First-principles data

[r²SCAN+rVV10] Ba3EuBr4F4 (P4mm): site moments (Eu) = 6.80 μB
[r²SCAN] Fe5Co (P4/mmm): mean Bader charge (Fe) = 0.05 e, mean Bader charge (Co) = -0.26 e
[r²SCAN] La8CoRh2Ir (P2/m): states at the Fermi level per eV per atom of its element (La 5d) = 0.85, states at the Fermi level per eV per atom of its element (La 4f) = 0.082, states at the Fermi level per eV per atom of its element (Co 3d) = 0.30, states at the Fermi level per eV per atom of its element (Rh 4d) = 0.13, states at the Fermi level per eV per atom of its element (Ir 5d) = 0.093
[r²SCAN] DyErO2Te (P21/m) (remark: 4f levels left out): energy above hull = 0.0 meV/atom, density = 8.16 g/cm³, formation energy with spin-orbit coupling = -3.299 eV/atom